Simulation summary

Formula  Symmetry  Method  Result
Mg6TiO8  Fm-3m  rigid-ion Morse (force field)  wavenumber of the lowest-lying optical phonon at the Brillouin zone centre (negative if imaginary) 156.1 1/cm
VCu3  Fm-3m  DFT (PBEsol)  wavenumber of the lowest-lying optical phonon at the Brillouin zone centre (negative if imaginary) 183.4 1/cm
MgZnNa2F6  Fm-3m  DFT (PBEsol)  wavenumber of the lowest-lying optical phonon at the Brillouin zone centre (negative if imaginary) -127.7 1/cm; mean high-frequency relative permittivity 2.084; directionally averaged long-wavelength refractive index 1.444; ne − no 0.000
tetragonal SrPt2SiAl  I-4m2, No. 119  DFT (PBEsol)  wavenumber of the lowest-lying optical phonon at the Brillouin zone centre (negative if imaginary) 95.59 1/cm; 300 K lattice-scattering resistivity in the basal plane 12.82 μΩ·cm; phonon-limited electrical resistivity ρc at 300 K 45.22 μΩ·cm; electron-phonon coupling strength λ 0.468; electron mean free path λ (300 K) 7.232 nm